Calculated properties

C10H5ClSe3 (P-1) by r²SCAN+D3(BJ) -> mean electron mass 2.25 electron masses
AgNaC2N2 (R-3m) by PBEsol -> computed band gap 2.36 eV
Pt2TiS2Se4 (P-3m1), -2% biaxial strain parallel to (0001) by GFN1-xTB (tight binding) (remark: doubtful: it relaxed to a cell whose proportions differ from the given one's by over 8%) -> density of states within about 0.2 eV of the Fermi level 1.219 states/eV per atom, energy relative to the unstrained cell 4.387 meV/atom, mean in-plane stress, positive in tension -1.688 GPa
La2PdZnAs2O2 (P-4m2) by r²SCAN -> density of states within about 0.2 eV of the Fermi level 0.443 states/eV per atom
AlPtMg2 (P63/mmc) by TPSS -> density of states within about 0.2 eV of the Fermi level 0.284 states/eV per atom
CuCoP (F-43m) by optPBE-vdW -> bulk modulus 155 GPa
Hg2Cd2MgSe5 (C2/m) by OFR2 -> density of states within about 0.2 eV of the Fermi level 0.339 states/eV per atom
C20H14F4O4 (P-1), 1 GPa by r²SCAN+D3(BJ) (remark: doubtful: two programs disagree under rVV10) -> lattice constant a 3.818 Å, lattice constant b 9.936 Å, change in volume -7.041 %
ReMoS4 (P-6m2), 0.5 GPa by SCAN -> net moment 0.12 μB per atom
C4H4N8 (P21/c) by HSE06+D3 -> mean electron mass 1.72 electron masses
ordered SnS0.75Te0.25 (Amm2), with the lattice vectors of Pb4S3Te by HSE06 -> computed band gap 0.30 eV
ordered Mg0.25Hg0.75S (R3m), +0.8% biaxial strain parallel to (0001) by GW (G0W0@r²SCAN) -> computed smallest direct gap 0.718 eV